DFT results

| compound | space group | functional | mean density of states in a window of roughly ±0.2 eV centred on EF [states/eV per atom] |
|---|---|---|---|
| Sn4Cu2Ag | R-3m | r2SCAN meta-GGA | 0.378 |